Compound	Symmetry	Case	Theory	net magnetization [μ_B/atom]
Ni3Cu4	I4/mmm	at 12 GPa	DFT-PBEsol	0.10
Ag3Fe3CrO8	C2/m	-	PBE+U	0.11